{"formula": "Sc3ZrNi2", "sg": "P4/mmm", "xc": "AM05", "density of states within about 0.2 eV of the Fermi level [states/eV per atom]": 1.104}
{"formula": "Ta5VPt2", "sg": "P-4m2", "case": "ferromagnetic (001) sheets with alternating magnetization", "xc": "DFT (r2SCAN)", "density of states within about 0.4 eV of the Fermi level [states/eV per atom]": 0.895, "largest spin moment on one atom [μB]": 1.066}
{"formula": "Ti2V2Si2C", "sg": "Cm", "case": "at 6 GPa", "xc": "DFT (r2SCAN)", "density of states within about 0.2 eV of the Fermi level [states/eV per atom]": 0.599}
{"formula": "GeSb6S10", "sg": "R-3m", "case": "at 1 GPa", "xc": "hybrid DFT (HSE06)", "calculated band gap [eV]": 0.67}
{"formula": "C2H3InClN", "sg": "P21/m", "case": "under 0.5 GPa", "xc": "r2SCAN0", "calculated smallest direct gap [eV]": 2.010}
{"formula": "ordered SrSn0.75Si0.25", "sg": "Pmm2", "xc": "DFT-LDA", "density of states within about 0.2 eV of the Fermi level [states/eV per atom]": 0.421}
{"formula": "Pb5MgSe3Te3", "sg": "P3m1", "case": "-4.5% equibiaxial strain in (11-20), other strain components zero", "xc": "PET-OMat-S (machine-learned potential)", "energy relative to the unstrained cell [meV/atom]": 43.38, "mean in-plane stress, positive in tension [GPa]": -5.565}
{"formula": "Cu3Ni2AgIn2", "sg": "R3m", "xc": "hybrid DFT (HSE06)", "energy of formation [eV/atom]": 0.04}